First-principles data

Q: What does HSE06 on r²SCAN geometries give for an O atom (bonded to 1 In, 1 Ga and 2 Zn; 2.90 Å from the defect) at an O vacancy holding one H (charge +1; as H on metal; the missing O was bonded to 3 Ga; nearest metals Ga at 1.6 Å, Ga at 2.1 Å, Ga at 2.7 Å, Ga at 2.8 Å and In at 3.3 Å) in amorphous InGaZnO4 (cooled at 3 K/ps) (remark: such values missed their lab check; a learned potential made the glass; includes a lasting rearrangement of the glass)?
A: The C_Q (e²qQ/h) of ¹⁷O is -2.67 MHz.